α-Al2O3 in R-3c, (Va_Al–C_Al) defect complex, charge +2, spin 2, about C1 symmetry, nucleus: O with 3 Al at 1.87 to 1.94 Å, 9.35 Å from the atom with the most spin, mean of 2 alike / HSE06 hybrid DFT (remark: the ground state is unsure) / p-orbital spin population in the atom's PAW sphere: 0.636 electrons
monoclinic HfO2 in P21/c, C on O's site next to In on Hf's site, charge 0, spin 1/2, on the O site with 3 Hf at a mean 2.08 Å, about C1 symmetry, nucleus: O with 4 Hf at 2.12 to 2.26 Å, 2.64 Å from the atom with the most spin / HSE06 hybrid DFT / p-orbital spin population in the atom's PAW sphere: 0.014 electrons
wurtzite AlN, (S_N–Mg_Al) defect complex, charge +1, spin 1/2, about Cs symmetry, nucleus: N with 4 Al at 1.87 to 1.90 Å, 2.92 Å from the atom with the most spin, mean of 2 alike / HSE06 hybrid DFT / p-orbital spin population in the atom's PAW sphere: 0.033 electrons
β-Ga2O3 in C2/m, (Li_i–Fe_Ga) defect complex, charge +1, spin 5/2, on the Ga site with 6 O at a mean 2.00 Å, about C1 symmetry, nucleus: O with 3 Ga at 1.87 to 2.08 Å and 1 Fe at 2.11 Å, 2.11 Å from the atom with the most spin / HSE06 hybrid DFT / p-orbital spin population in the atom's PAW sphere: 0.062 electrons